formula, space group, case, theory, remark, result
LuCuSb2, P4/nmm, r2SCAN-optimized geometry, r2SCAN with spin–orbit coupling + Boltzmann transport with a constant relaxation time, the same calculation in r2SCAN missed its lab check on Hall coefficients for a constant mean free path; the mean Hall coefficient's sign depends on the scattering that is assumed; so anisotropic that a polycrystal's value can lie far from the mean, "ordinary Hall effect (OHE) coefficient in a weak a-axis magnetic field at 295 K (negative for electrons) -8.43 ×10⁻¹⁰ m³/C; weak-field ordinary Hall constant at 295 K for a c-axis field (positive if hole-like) 0.515 ×10⁻¹⁰ m³/C; ordinary ⟨RH⟩ (295 K, B → 0, orientation average) -5.45 ×10⁻¹⁰ m³/C"
NbNiP, Pnma, "r2SCAN structure, axes b < a < c", HSE06 + Boltzmann transport with a constant relaxation time, the same calculation in r2SCAN missed its lab check on Hall coefficients for a constant mean free path; the mean Hall coefficient's sign depends on the scattering that is assumed, "ordinary Hall effect (OHE) coefficient in a weak a-axis magnetic field at 295 K (negative for electrons) 5.75 ×10⁻¹⁰ m³/C; ordinary Hall effect (OHE) coefficient in a weak b-axis magnetic field at 295 K (negative for electrons) 16.7 ×10⁻¹⁰ m³/C; weak-field ordinary Hall constant at 295 K for a c-axis field (positive if hole-like) -44.6 ×10⁻¹⁰ m³/C; ordinary ⟨RH⟩ (295 K, B → 0, orientation average) -7.38 ×10⁻¹⁰ m³/C"
YRu3B2, P6/mmm, r2SCAN structure, LAK + Boltzmann transport with a constant mean free path, the same calculation in r2SCAN missed its lab check, "ordinary Hall effect (OHE) coefficient in a weak a-axis magnetic field at 295 K (negative for electrons) 0.079 ×10⁻¹⁰ m³/C; weak-field ordinary Hall constant at 295 K for a c-axis field (positive if hole-like) 0.600 ×10⁻¹⁰ m³/C; ordinary ⟨RH⟩ (295 K, B → 0, orientation average) 0.253 ×10⁻¹⁰ m³/C"
Sc2Pd, Fd-3m, r2SCAN-optimized geometry, LAK + Boltzmann transport with a constant mean free path, "the same calculation in r2SCAN missed its lab check; it has a gap, or nearly one, in some functional, so may be no metal", "ordinary RH at 295 K (low-field limit, negative if electron-like) 0.116 ×10⁻¹⁰ m³/C"
Li2PtIn, F-43m, r2SCAN-optimized geometry, HSE06 + Boltzmann transport with a constant mean free path, the same calculation in r2SCAN missed its lab check; the mean Hall coefficient's sign depends on the scattering that is assumed, "ordinary RH at 295 K (low-field limit, negative if electron-like) -0.160 ×10⁻¹⁰ m³/C"
Zr3O, P6322, -, r2SCAN + Boltzmann transport with electron-phonon scattering, this method missed its lab check on Hall coefficients for a constant mean free path; so anisotropic that a polycrystal's value can lie far from the mean, "ordinary Hall effect (OHE) coefficient in a weak a-axis magnetic field at 295 K (negative for electrons) 0.651 ×10⁻¹⁰ m³/C; weak-field ordinary Hall constant at 295 K for a c-axis field (positive if hole-like) 13.4 ×10⁻¹⁰ m³/C; ordinary ⟨RH⟩ (295 K, B → 0, orientation average) 4.91 ×10⁻¹⁰ m³/C; 295 K Hall mobility calculated from directional means (phonon scattering only) 4.2 cm² V⁻¹ s⁻¹"
rock-salt LaTe, -, -, RPBE + Boltzmann transport with electron-phonon scattering, "the same calculation in r2SCAN missed its lab check on Hall coefficients for a constant mean free path; without dispersion, so weakly bound layers or chains may lie too far apart", "ordinary RH at 295 K (low-field limit, negative if electron-like) -4.05 ×10⁻¹⁰ m³/C; phonon-limited Hall mobility μH at 295 K 12 cm² V⁻¹ s⁻¹"
β-WB, -, unit cell chosen so that c < a < b, PBEsol + Boltzmann transport with electron-phonon scattering, the same calculation in r2SCAN missed its lab check on Hall coefficients for a constant mean free path, "ordinary Hall effect (OHE) coefficient in a weak a-axis magnetic field at 295 K (negative for electrons) -0.808 ×10⁻¹⁰ m³/C; ordinary Hall effect (OHE) coefficient in a weak b-axis magnetic field at 295 K (negative for electrons) -0.816 ×10⁻¹⁰ m³/C; weak-field ordinary Hall constant at 295 K for a c-axis field (positive if hole-like) -1.87 ×10⁻¹⁰ m³/C; ordinary ⟨RH⟩ (295 K, B → 0, orientation average) -1.16 ×10⁻¹⁰ m³/C; 295 K Hall mobility calculated from directional means (phonon scattering only) 9.0 cm² V⁻¹ s⁻¹"
Li8Pb3, R-3m, r2SCAN structure, PBEsol + Boltzmann transport with a constant relaxation time, the same calculation in r2SCAN missed its lab check on Hall coefficients for a constant mean free path; so anisotropic that a polycrystal's value can lie far from the mean, "ordinary Hall effect (OHE) coefficient in a weak a-axis magnetic field at 295 K (negative for electrons) -1.02 ×10⁻¹⁰ m³/C; weak-field ordinary Hall constant at 295 K for a c-axis field (positive if hole-like) 3.27 ×10⁻¹⁰ m³/C; ordinary ⟨RH⟩ (295 K, B → 0, orientation average) 0.406 ×10⁻¹⁰ m³/C"
B2 LuAu, -, r2SCAN-optimized geometry, r2SCAN + Boltzmann transport with a constant mean free path, this method missed its lab check, "ordinary RH at 295 K (low-field limit, negative if electron-like) 0.714 ×10⁻¹⁰ m³/C"
TiRuSi, Ima2, "r2SCAN-relaxed structure, c < a < b", HSE06 + Boltzmann transport with a constant relaxation time, the same calculation in r2SCAN missed its lab check on Hall coefficients for a constant mean free path; a component's sign depends on the scattering that is assumed; so anisotropic that a polycrystal's value can lie far from the mean, "ordinary Hall effect (OHE) coefficient in a weak a-axis magnetic field at 295 K (negative for electrons) -14.2 ×10⁻¹⁰ m³/C; ordinary Hall effect (OHE) coefficient in a weak b-axis magnetic field at 295 K (negative for electrons) 11.8 ×10⁻¹⁰ m³/C; weak-field ordinary Hall constant at 295 K for a c-axis field (positive if hole-like) -7.92 ×10⁻¹⁰ m³/C; ordinary ⟨RH⟩ (295 K, B → 0, orientation average) -3.43 ×10⁻¹⁰ m³/C"
BiPd2O4, P-1, "structure optimized with r2SCAN, axes chosen so that c > b > a", r2SCAN with spin–orbit coupling + Boltzmann transport with a constant mean free path, "the same calculation in r2SCAN missed its lab check; it has a gap, or nearly one, in some functional, so may be no metal; a component's sign depends on the scattering that is assumed; so anisotropic that a polycrystal's value can lie far from the mean", "ordinary ⟨RH⟩ (295 K, B → 0, orientation average) -24.0 ×10⁻¹⁰ m³/C"